First-principles data

When K2CoO3 [C2/m] is calculated with r2SCAN+U, the cell volume per atom is 17 Å^3/atom.
We ran r²SCAN on Fe2CoBeSi2 [I4/mmm] and found that its K_0 is 259 GPa.